With r²SCAN+rVV10, we obtain for the reaction Zn-O + H2O → Zn-OH + H-O of one molecule with one Zn-O bond in InGaZnO4 glass (at one 2.05 Å bond picked for a low transition state, with the attacked Zn bonded to 4 O, and the leaving O to 2 Ga and 2 Zn at angles of 99°, 113° and 126° to the bond, at the transition state) (remark: a learned potential made the glass; other bonds change too) a Bader charge of the attacked Zn of 1.31 e, a Bader charge of the leaving O of -1.34 e, a Bader charge of the molecule's O of -1.31 e and a Bader charge of the transferred H of 0.66 e.